DFT results

Task: estimate the PET-OMat-S+D3(BJ) (machine-learned potential) result for MgHgZn2Te4 (P3m1).
Answer: volume 31.1 Å^3/atom

Q: What does MACE-MPA-0 (machine-learned potential) give for P_N in trigonal Al2Ta4CN (P-3m1) (1 in 4)?
A: The substitution energy E_sub is 2.00 eV.

Task: estimate the HSE06 result for Cl_O (next to 2 Ag) in orthorhombic AgBa2O3 (Immm) (1 in 15) (remark: doubtful: the cells may differ in a second way, such as a distortion that only some of them made, so their differences needn't come from the stated change).
Answer: substitution energy E_sub 0.20 eV

Task: estimate the PBEsol+DMFT result for LaCoNiAs2 (I-4m2).
Answer: maximum long-time d-shell magnetic moment in the paramagnetic phase 0.469 μB, largest instantaneous d-shell moment m_inst 1.426 μB and ratio of the quasiparticle effective mass to the band mass 1.613

Q: What does PET-OMat-S (machine-learned potential) give for rhombohedral CuK2Rb3As2 (R-3m)?
A: The G_VRH is 10.26 GPa, the VRH Young's modulus is 25.44 GPa, the C11 is 29.99 GPa, the C12 is 12.89 GPa, the C13 is 5.29 GPa and the C33 is 39.83 GPa.

Task: estimate the HSE06 result for monoclinic TaTi5N6 (C2/m).
Answer: calculated VBM–CBM gap 0.00 eV

Task: estimate the HSE06 result for Co_Fe in tetragonal NiFe2B2 (P4/mbm) (1 in 16) (remark: doubtful: it includes the strain energy of another functional's geometry).
Answer: substitution energy E_sub -0.07 eV

Task: estimate the MACE-MPA-0 (machine-learned potential) result for Mo_Se^0 (site 4 of 4) in rhombohedral ordered W0.5Mo0.5Se2 (R3m) (24-atom cell, from the pure elements) (remark: doubtful: it includes the strain energy of another functional's geometry).
Answer: formation energy E_f 4.20 eV

Q: What does r2SCAN give for orthorhombic ordered Cs0.5K0.5AcCl4 (Imma)?
A: The calculated VBM–CBM gap is 4.29 eV.

Task: estimate the PBEsol result for v_Si^0 (site 6 of 8) in triclinic ordered Si0.5Ge0.3125Sn0.1875 (P1) (32-atom cell, from the pure elements).
Answer: formation energy E_f 0.84 eV

Q: What does BLYP give for the (001) surface of orthorhombic CuZrLa (Cmcm) (9.9 Å film) (remark: doubtful: it includes the strain energy of another functional's geometry)?
A: The surface formation energy is 0.97 J m⁻².

Q: What does HSE06 give for v_Al^0 (site 1 of 3) in rhombohedral Al9Y2Sr (R-3m) (48-atom cell, from the pure elements) (remark: doubtful: it includes the strain energy of another functional's geometry)?
A: The formation energy E_f is 1.45 eV.

Task: estimate the r2SCAN+D3(BJ) result for Ge_Zr^0 in tetragonal TaZr2Ge2 (P4/mbm) (40-atom cell).
Answer: electronic density of states near the Fermi level (within about 0.4 eV) 0.438 states/eV per atom

Task: estimate the r2SCAN+SOC result for Ca_Sr in tetragonal Ga4CuIr3Sr2 (P-4m2) (25% Ca).
Answer: electronic density of states near the Fermi level (within about 0.4 eV) 0.445 states/eV per atom

Q: What does r2SCAN give for Fe_Cr in trigonal Al2CrZr3C2 (P3m1) (1 in 4)?
A: The unit cell dimension a is 3.246 Å, the cell length c is 14.00 Å, the ⟨d⟩ from the doped site to its 3 NNs is 2.089 Å and the change in average atomic volume is -0.662 %.

Q: What does DD-PBE0 give for monoclinic ordered GeS1.5Se0.5 (Cm)?
A: The calculated widest band gap in the vicinity of the Fermi level is 3.135 eV and the calculated HOMO-LUMO energy gap ΔEHL is 3.135 eV.

Task: estimate the r2SCAN+rVV10 result for Rh substituting for Ir (next to 8 Ir and 4 Ni) in Ir3Ni4 (I4/mmm) (1 in 15).
Answer: electronic density of states near the Fermi level (within about 0.4 eV) 1.413 states/eV per atom

Q: What does MACE-MPA-0 (machine-learned potential) give for gamma-magnesium orthogermanate?
A: The enthalpy of formation is -2.48 eV/atom.

Task: estimate the MACE-MPA-0 (machine-learned potential) result for triclinic Sn2Hg3RbCsS8 (P1) (remark: doubtful: it relaxed to a cell whose proportions differ from the given one's by over 8%).
Answer: bulk modulus K 8 GPa

Task: estimate the PBEsol result for the (11-20) surface of trigonal ZnCuTe2 (P3m1) (6.2 Å film).
Answer: surface formation energy 0.44 J m⁻²

Task: estimate the r2SCAN result for Ca substituting for Mg in MgZn2S2Se (Cm) (1 in 6).
Answer: unit cell dimension a 13.08 Å, unit cell dimension b 3.961 Å, cell length c 5.629 Å, ⟨d⟩ from the doped site to its 4 NNs 2.688 Å and change in average atomic volume 1.757 %

Q: What does PBEsol give for a (101) film of BaMgAu (about 12 Å thick (on the ordered crystal's own axes))?
A: The work function is 3.43 eV.

Q: What does r2SCAN+D3(BJ) give for the (010) surface of monoclinic ZnCa5O6 (C2/m) (5.0 Å film)?
A: The ionization potential (IP) is 3.01 eV.

Task: estimate the r2SCAN+SOC result for monoclinic Y5SiSe5 (C2/m) (remark: doubtful: it includes the strain energy of another functional's geometry).
Answer: enthalpy of formation -1.99 eV/atom